DFT results

cadmium metagermanate (space group R3̄c, #167) was studied in DFT (r2SCAN), where its theoretical smallest direct gap equals 1.788 eV. Within PET-OMat-S (machine-learned potential), Ba₂Mg₃HfZrCo₂ (space group Pm, #6) is found to have a formation energy of 0.1 eV/atom. A 2D form of ordered Sc₂S₁.₅Se₁.₅ was studied in DFT-PBE, where its electron affinity equals 5.0 eV. Within DFT-PBE, FeCoB₂ (010) (space group Pmc2₁, #26) (11.8 Å film) is found to have a mean distance to the nearest neighbour of 1.928 Å, a distance between the film's outermost nuclei of 10.78 Å and a shortest distance between two atoms of 1.678 Å.